First-principles data

| compound | case | method | remark | gallium-71 quadrupolar coupling C_Q [MHz] |
|---|---|---|---|---|
| amorphous InGaZnO4 (cooled at 270 K/ps) | Ga atom (bonded to 5 O; 3.73 Å from the defect) at an O vacancy holding one H (charge +1; as H on metal; the missing O was bonded to 1 In and 3 Zn; nearest metals Zn at 1.9 Å, Zn at 1.9 Å, Zn at 2.3 Å, In at 2.4 Å and Ga at 3.6 Å) | LAK on r2SCAN geometries | such values missed their lab check; a learned potential made the glass; the sign means little, as η is near 1 | -17.7 |